| Formula | Case | Functional | Remark | Initial-state Zn 1s binding-energy shift (relative to its element's mean in the defect-free film) [eV] | Initial-state Zn 1s binding-energy shift (relative to the same atom without the defect) [eV] |
|---|---|---|---|---|---|
| a-InZnO (In:Zn = 1:1) | Zn atom (bonded to 4 O; 3.76 Å from the defect) at an O vacancy with one H 4.6 Å away (charge -1; as H on metal; the missing O was bonded to 3 In and 1 Zn; the metals nearest to the vacant site are In at 1.7 Å, In at 2.3 Å, In at 2.5 Å, In at 2.5 Å and Zn at 3.5 Å) | r2SCAN | not checked against measurements; a learned potential made the glass; it may ionize in a larger cell; metals trap two of the electrons, and in HSE06 such forms are almost never as stable as charge +1; without the cell's charged background, about 0.2 eV higher per unit of positive charge; with the core hole its sign may differ | 0.73 | -0.01 |
| a-InZnO (In:Zn = 1:5) | Zn atom (bonded to 4 O; 3.47 Å from the defect) at interstitial H (charge -1; as H on metal; nearest metals Zn at 1.6 Å, Zn at 1.6 Å, Zn at 2.6 Å, Zn at 2.7 Å and Zn at 2.9 Å) | r2SCAN | not checked against measurements; a learned potential made the glass; the structure isn't a minimum in HSE06; usually not the lowest form at this charge; includes a lasting rearrangement of the glass; without the cell's charged background, about 0.2 eV higher per unit of positive charge; with the core hole its sign may differ | 0.07 | -0.01 |
| a-GaZnO (Ga:Zn = 1:5) | Zn atom (bonded to 4 O; 3.48 Å from the defect) (the lower in shift of 2 such) at an O vacancy with one H 2.8 Å away (charge -1; as H on metal; the missing O was bonded to 1 Ga and 2 Zn; the metals nearest to the vacant site are Zn at 1.5 Å, Ga at 1.6 Å, Zn at 1.9 Å, Zn at 3.2 Å and Zn at 3.5 Å) | r2SCAN | not checked against measurements; a learned potential made the glass; metals trap two of the electrons, and in HSE06 such forms are almost never as stable as charge +1; without the cell's charged background, about 0.2 eV higher per unit of positive charge; with the core hole its sign may differ | -0.38 | -0.11 |
| a-InZnO (In:Zn = 1:2) | Zn atom (bonded to 5 O; 3.69 Å from the defect) at an O vacancy with one H 2.6 Å away (charge -1; as H on metal; the missing O was bonded to 2 In and 1 Zn; the metals nearest to the vacant site are Zn at 1.7 Å, In at 1.7 Å, In at 1.9 Å, In at 3.2 Å and Zn at 3.7 Å) | r2SCAN | not checked against measurements; a learned potential made the glass; metals trap two of the electrons, and in HSE06 such forms are almost never as stable as charge +1; without the cell's charged background, about 0.2 eV higher per unit of positive charge; with the core hole its sign may differ | -0.27 | -0.11 |
| amorphous phase of In-Ga-Zn-O with 1:3:2 cation stoichiometry | Zn atom (bonded to 5 O; 3.30 Å from the defect) at an O vacancy (charge +2; the missing O was bonded to 2 Ga and 1 Zn; nearest metals Ga at 1.9 Å, Zn at 2.1 Å, Ga at 2.6 Å, Ga at 3.2 Å and Zn at 3.3 Å) | r2SCAN | not checked against measurements; a learned potential made the glass; without the cell's charged background, about 0.2 eV higher per unit of positive charge; with the core hole its sign may differ | -0.09 | -0.24 |
| amorphous Ga-Zn oxide (Ga:Zn = 5:1) | Zn atom (bonded to 4 O; 3.79 Å from the defect) at an O vacancy holding one H (charge +1; as H on metal; the missing O was bonded to 2 Ga and 1 Zn; nearest metals Ga at 1.8 Å, Ga at 2.2 Å, Zn at 2.4 Å, Ga at 2.9 Å and Ga at 3.1 Å) | r2SCAN | not checked against measurements; a learned potential made the glass; without the cell's charged background, about 0.2 eV higher per unit of positive charge; with the core hole its sign may differ | 0.09 | -0.26 |
| a-GaZnO (Ga:Zn = 1:1) | Zn atom (with a share of the trapped electrons; neighbours O at 1.95, 2.07 and 2.10 Å; nearest metal Ga at 2.43 Å; 1.54 Å from the defect) at an O vacancy (charge 0; the missing O was bonded to 1 Ga and 2 Zn; nearest metals Ga at 1.4 Å, Zn at 1.5 Å, Zn at 1.8 Å, Ga at 3.3 Å and Ga at 3.4 Å) | r2SCAN | not checked against measurements; a learned potential made the glass; with the core hole its sign may differ | 1.29 | 1.26 |
| a-InZnO (In:Zn = 2:1) | Zn atom (bonded to 4 O; 2.65 Å from the defect) at interstitial H (charge -1; as a hydroxyl; nearest metals Zn at 2.3 Å, Zn at 2.4 Å, Zn at 2.7 Å, In at 2.7 Å and In at 3.0 Å) | r2SCAN | not checked against measurements; a learned potential made the glass; it may ionize in a larger cell; metals trap two of the electrons, and in HSE06 such forms are almost never as stable as charge +1; without the cell's charged background, about 0.2 eV higher per unit of positive charge; with the core hole its sign may differ | 0.69 | 0.28 |
| amorphous Ga-Zn oxide (Ga:Zn = 2:1) | Zn atom (bonded to 4 O; 3.82 Å from the defect) at an O vacancy (charge 0; the missing O was bonded to 3 Ga; nearest metals Ga at 1.4 Å, Ga at 1.6 Å, Ga at 2.0 Å, Zn at 3.4 Å and Ga at 3.5 Å) | r2SCAN | not checked against measurements; a learned potential made the glass; with the core hole its sign may differ | -0.18 | 0.15 |
| amorphous phase of In-Ga-Zn-O with 1:4:1 cation stoichiometry | Zn atom (bonded to 4 O; 3.35 Å from the defect) at an O vacancy with one H 2.5 Å away (charge +1; as H on metal; the missing O was bonded to 3 Ga; the metals nearest to the vacant site are Ga at 1.8 Å, Ga at 2.2 Å, Ga at 2.3 Å, Zn at 2.8 Å and Ga at 3.1 Å) | r2SCAN | not checked against measurements; a learned potential made the glass; without the cell's charged background, about 0.2 eV higher per unit of positive charge; with the core hole its sign may differ | 0.05 | 0.18 |
| a-GaZnO (Ga:Zn = 1:2) | Zn atom (with a share of the trapped electrons; neighbours O at 2.03, 2.16 and 2.42 Å; nearest metal Zn at 2.44 Å; 2.08 Å from the defect) at an O vacancy holding one H (charge -1; as H on metal; the missing O was bonded to 1 Ga and 3 Zn; nearest metals Ga at 1.8 Å, Zn at 2.1 Å, Zn at 2.2 Å, Zn at 2.8 Å and Zn at 3.2 Å) | r2SCAN | not checked against measurements; a learned potential made the glass; metals trap two of the electrons, and in HSE06 such forms are almost never as stable as charge +1; without the cell's charged background, about 0.2 eV higher per unit of positive charge; with the core hole its sign may differ | 1.16 | 0.87 |
| amorphous phase of In-Ga-Zn-O with 1:1:4 cation stoichiometry | Zn atom (bonded to 4 O; 3.67 Å from the defect) at an O vacancy (charge 0; the missing O was bonded to 1 In and 3 Zn; nearest metals Zn at 1.5 Å, Zn at 1.6 Å, Zn at 1.6 Å, In at 2.4 Å and Zn at 3.6 Å) | r2SCAN | not checked against measurements; a learned potential made the glass; with the core hole its sign may differ | 0.33 | -0.06 |
| amorphous phase of In-Ga-Zn-O with 3:1:1 cation stoichiometry | Zn atom (bonded to 4 O; 2.84 Å from the defect) at an O vacancy with one H 2.9 Å away (charge -1; as H on metal; the missing O was bonded to 2 In, 1 Ga and 1 Zn; the metals nearest to the vacant site are In at 1.4 Å, Ga at 1.7 Å, In at 2.5 Å, Zn at 2.5 Å and In at 3.6 Å) | r2SCAN | not checked against measurements; a learned potential made the glass; metals trap two of the electrons, and in HSE06 such forms are almost never as stable as charge +1; without the cell's charged background, about 0.2 eV higher per unit of positive charge; with the core hole its sign may differ | -0.04 | 0.16 |
| amorphous phase of In-Ga-Zn-O with 3:2:1 cation stoichiometry | Zn atom (bonded to 4 O; 3.18 Å from the defect) at an O vacancy holding one H (charge +1; as H on metal; the missing O was bonded to 1 In, 1 Ga and 1 Zn; nearest metals Ga at 1.7 Å, In at 2.0 Å, Zn at 3.2 Å, Ga at 3.2 Å and In at 3.7 Å) | r2SCAN | not checked against measurements; a learned potential made the glass; includes a lasting rearrangement of the glass; without the cell's charged background, about 0.2 eV higher per unit of positive charge; with the core hole its sign may differ | 0.67 | 0.37 |
| amorphous phase of In-Ga-Zn-O with 1:1:2 cation stoichiometry | Zn atom (bonded to 4 O; 3.10 Å from the defect) at an O vacancy holding one H (charge -1; as H on metal; the missing O was bonded to 1 In and 3 Zn; nearest metals Zn at 1.7 Å, In at 1.8 Å, Zn at 2.2 Å, Zn at 2.5 Å and Zn at 3.5 Å) | r2SCAN | not checked against measurements; a learned potential made the glass; it may ionize in a larger cell; metals trap two of the electrons, and in HSE06 such forms are almost never as stable as charge +1; without the cell's charged background, about 0.2 eV higher per unit of positive charge; with the core hole its sign may differ | -0.33 | -0.13 |
| a-InGaZnO4 at a low density of 5.24 g/cm³ | Zn atom (bonded to 3 O; to 4 O without the defect; 3.61 Å from the defect) at interstitial H (charge -1; as a hydroxyl; nearest metals Zn at 2.6 Å, In at 2.7 Å, Ga at 3.4 Å, Ga at 3.5 Å and Zn at 3.6 Å) | r2SCAN | not checked against measurements; a learned potential made the glass; metals trap two of the electrons, and in HSE06 such forms are almost never as stable as charge +1; includes a lasting rearrangement of the glass; without the cell's charged background, about 0.2 eV higher per unit of positive charge; with the core hole its sign may differ | 0.73 | 0.94 |